DFT results

Q: What does HSEsol give for tetragonal ScHfTaO6 (P4_2nm, no. 102)?
A: The computed band gap is 5.04 eV.

Task: estimate the PBE0 result for Au substituting for Cu in CuTa2O6 (Imm2) (1 in 4).
Answer: net spin moment of the cell 2 μB and largest spin moment on one atom 0.756 μB

Q: What does PBEsol+DMFT give for Ni3AuC (Pm-3m)?
A: The largest lasting moment of a d shell in the paramagnet is 0.177 μB and the largest instantaneous moment of a d shell is 1.059 μB.

Q: What does DFT (PBEsol) give for substitutional Ga on the Pb site in orthorhombic BaPbHf2O6 (Amm2, no. 38) (1 of 4 replaced)?
A: The net spin moment of the cell is 1 μB and the largest spin moment on one atom is 0.230 μB.

Task: estimate the OFR2 result for Sc7Ga5Ge6O30 (P1) (remark: doubtful: it includes the strain energy of another functional's geometry).
Answer: energy of mixing from Sc2GeO5 and Ga2GeO5 in the C2/c structure 23.83 meV/atom

Task: estimate the DFT (PBEsol) result for a neutral missing N atom (next to 2 Hf and 4 Ti) in tetragonal Hf3ZrTi2N6 (P4/mmm, no. 123) (simulation box of 48 atoms).
Answer: density of states within about 0.4 eV of the Fermi level 0.377 states/eV per atom

Q: What does DFT (PBEsol) give for substitutional Ag on the Cu site in cubic Cu3AsS4 (P-43m, no. 215) (1 of 12 replaced)?
A: The density of states within about 0.4 eV of the Fermi level is 0.391 states/eV per atom.

Q: What does DFT (LDA) give for the (010) surface of monoclinic Hf2N2O (P2_1/m, no. 11) (thickness t = 6.8 Å)?
A: The ionization energy is 4.63 eV.